Calculations on Ce on Si's site in alpha-Si3N4 (P31c) (on the 6c site with 4 N neighbours at a mean 1.74 Å) with G0W0@r2SCAN + r2SCAN relaxation energies (remark: less sure for a partly filled d or f shell; the host's gap may be too narrow; not converged with the cell's size; not checked against measurements) yield an ε(+/0) − Ev of 1.20 eV.
With DD-r2SCAN + one-dimensional multiphonon theory with HSE06 coupling, we obtain for Ti_La in hexagonal lanthanum(III) oxide (P-3m1, #164) (total magnetic moment 0 μB for q = -1 and 1 μB for q = -2) (remark: the spin is unsure; a lower electronic state was found; such values missed their lab check badly, and real capture can be far faster) a direct multiphonon electron capture cross-section at room temperature, charge state -1 of 6.6e-17 cm².
With r2SCAN+rVV10, we obtain for initially bare Rh(100), after adsorbing 10.5 Br per nm² (1.15 nm² cell) (remark: a rebuilt layer, which a real surface needn't reach; from a provisional projection; its electronic state is in doubt; r2SCAN+rVV10's magnetism here may be an artefact) a mean ICOHP of the intact Rh–Rh back bonds before modification, for surface Rh bonded to 2 Br of the added atoms of -1.33 eV and a ⟨ICOHP⟩ of intact Rh–Rh backbonds, after modification, surface Rh with 2 added Br of -1.21 eV.
Calculations on C on O's site next to Hf on Al's site in alpha-Al2O3 (R-3c) (charge 0, spin 1/2, about C1 symmetry, nucleus: O with 4 Al at 1.85 to 2.01 Å, 2.67 Å from the atom with the most spin) with PBEsol on HSE06 geometries yield an isotropic hyperfine parameter a for ¹⁷O of -11.7 MHz, a ¹⁷O dipolar hyperfine coupling T (A∥ = a_iso + 2T) of -6.27 MHz, a nuclear quadrupole coupling constant of ¹⁷O of 2.52 MHz and a site spin magnetisation (Voronoi-cell integration) of 0.039 electrons.